DFT results

Formula  System  Functional  Remark  Result
Si (111)–CuGa2 interface  -  r²SCAN  -  specific interface energy γ_i 0.69 J/m²
t-HfO2 (100) grown on orthorhombic Sc2S3 (001)  -  r²SCAN+rVV10  -  W_sep 1.67 J/m²; minimum interfacial distance 1.96 Å; interface dipole Δ -0.65 eV
orthorhombic TiSi (110) grown on columbite-type CaNb2O6 (010)  -  r²SCAN+rVV10  this method failed a lab check: work of separation  W_sep 1.37 J/m²
MoSi2 (110)–1L-GaSe interface  -  r²SCAN+rVV10 with HSE06 band edges  this method failed a lab check: a barrier's change between two contacts, against spectra  n-type barrier height 0.595 eV; p-type barrier height 2.393 eV
NiSi2 (110)–1L-SnSe2 interface  -  r²SCAN+rVV10  -  unrelaxed interfacial cleavage energy 0.469 J/m²; interlayer distance 2.892 Å; contact work function 4.836 eV; ΔE_vac on adding the sheet 0.347 eV
R-3m Sb(0001) on F-43m AlSb(110)  -  r²SCAN+rVV10  -  minimum interfacial distance 2.70 Å; interface dipole Δ -0.33 eV
Pm-3m MgAu(110) on P63mc BeO(11-20)  -  r²SCAN+rVV10 with HSE06 band edges  this method failed a lab check: a barrier's change between two metals on one substrate  n-type barrier height 4.38 eV; p-type barrier height 5.22 eV
In_Si substitutional impurity at the NiSi2(111)∥Si(111) interface, type-B orientation  1.95×10¹⁴ per cm²  r²SCAN  an idealized interface; this method failed its lab check  energy with respect to the main interfacial site when replacing Si in the silicon interior 0.81 eV; relative energy ΔE (Si site, Si atomic layer 6, main interface site = 0) 0.81 eV; energy at the substitutional site in the third Si atomic layer relative to the main interface site 0.79 eV; energy for Si-site substitution in the second atomic layer of Si with respect to the main interfacial site 0.80 eV; ΔE vs. main interface site (Si site, atomic layer 1 of Si) 0.71 eV; energy on the Si site in the first atomic layer of NiSi2 relative to the main interface site 0.00 eV
P63/mmc Ti2AlN(0001) on I41/amd YSi2(001)  -  r²SCAN+rVV10  -  W_sep 3.76 J/m²; minimum interfacial distance 2.42 Å; junction contact potential 0.38 eV
H-terminated diamond (110)–YPt2 interface  -  r²SCAN  -  specific interface energy γ_i 0.47 J/m²
interfacial Mg impurity occupying the Al, Ga or In site in the In0.5Al0.5As-on-In0.5Ga0.5As(001) heterostructure  1.44×10¹⁴ per cm²  r²SCAN  -  energy change on moving the impurity from the main interface site to the In site in the bulk of In0.5Ga0.5As 0.08 eV; energy change on moving the impurity from the main interface site to the Ga site in the bulk of In0.5Ga0.5As -0.03 eV; E(Ga site, 8th atomic layer of In0.5Ga0.5As) − E(main interface site) -0.03 eV; site energy w.r.t. the main interface site (substituting for In, 4th In0.5Ga0.5As atomic layer) 0.11 eV; site energy w.r.t. the main interface site (substituting for Ga, 4th In0.5Ga0.5As atomic layer) 0.00 eV; energy change on moving the impurity from the main interface site to the Ga site in the second atomic layer of In0.5Ga0.5As 0.00 eV
4H-SiC (000-1)–ZrCr2 interface  -  r²SCAN  -  specific interface energy γ_i 0.28 J/m²
YRh2 on Si(001)  -  r²SCAN with HSE06 band edges  this method failed its lab check  n-type barrier height 0.38 eV; p-type barrier height 0.74 eV
InAs0.8125Sb0.1875/InAs on AlP0.125Sb0.875(001)  -  HSE06+SOC  -  conduction-band offset (InAs minus InAs0.8125Sb0.1875) -0.051 eV; valence-band offset (InAs0.8125Sb0.1875 minus InAs) 0.243 eV; computed E_g(InAs0.8125Sb0.1875) 0.113 eV; computed E_g(InAs) 0.304 eV
Zr (0001) on top of Ta2C (01−12) (anti-CdI2 structure)  -  r²SCAN+rVV10  -  W_sep 4.05 J/m²; work of adhesion W_ad (at most 2γ_metal) 3.90 J/m²; contact angle θ 0 deg; interfacial distance 1.84 Å
hexagonal NbAu2 (10-10) grown on cubic ZrMo2 (111)  -  r²SCAN+rVV10  -  W_sep 5.52 J/m²; minimum interfacial distance 2.34 Å; junction contact potential -0.57 eV